Calculated properties

thermal ALD of Mo on Mo(110) using Mo(CO)6 and N2H4, doses: 10 Pa for 2 s then 100 Pa for 10 s, with 5 s purges by a mean-field microkinetic model on r2SCAN+rVV10//rev-vdW-DF2 (worse than guessing on published processes) (remark: this model missed its lab check; the model has no sink for the precursor's carbon, so any that stays limits growth; saturation is unsure, as dense layers rebuild the surface; unlimited, CVD-like growth from an endless supply of gas, with solid C favoured) -> net Mo growth per cycle (400 °C) 12000 atoms/nm²